Simulation summary

compound & case & method & remark & result \\
\hline
thermal ALD of NiSi on Ni/Si-terminated NiSi(111) from Ni(dmap)2, then Si2Cl6, then H2 & doses: 10 Pa for 2 s then 100 Pa for 10 s then 100 Pa for 10 s, with 5 s purges, dmap: 1-dimethylamino-2-propoxide & a mean-field microkinetic model on RPBE//rev-vdW-DF2 (worse than guessing on published processes) & this model missed its lab check; the precursor already loosens a ligand as it lands; the model has no sink for the precursor's carbon, so any that stays limits growth; saturation is unsure, as dense layers rebuild the surface; no growth of NiSi, with solid SiO2 favoured; that may be false, as this functional puts deposition too far uphill & net Ni growth per cycle (300 °C) 0.14 atoms/nm²; net Si growth per cycle (300 °C) 0.00 atoms/nm² \\
thermal ALD of Ni on Ni(111) from Ni(Me-amd)2, then Si2H6 & doses: 10 Pa for 2 s then 100 Pa for 10 s, with 5 s purges, Me-amd: N,N'-dimethylacetamidinate & a mean-field microkinetic model on optB88-vdW//rev-vdW-DF2 (worse than guessing on published processes) & this model missed its lab check; the model has no sink for the precursor's carbon, so any that stays limits growth; no growth of Ni, with solid Si3N4 favoured; that may be false, as this functional puts deposition too far uphill & net Ni growth per cycle (200 °C) 0.00 atoms/nm² \\